## reaction Ru(C6H6)(chd)* + O* → Ru(cyclo[CCHCHCHCHCH])(chd)* + OH* on Ru(0001) precovered with 5.0 O per nm², 1.59 nm² cell, chd: 1,3-cyclohexadiene
rev-vdW-DF2 results
remark: the barrier may be too high, as the path starts above the reactants' lowest state; a lower path, on which other bonds change too, may exist
TS C···H distance (bond cleavage): 1.42 Å
H-O bond length in the transition state (forming bond): 1.30 Å
rigid-slab imaginary frequency at the first-order saddle point, given as a positive number: 1482 cm⁻¹
Bader charge on the adsorbate in the transition state (net): -0.59 e
ΔE_ZPE‡ for the forward reaction: -0.16 eV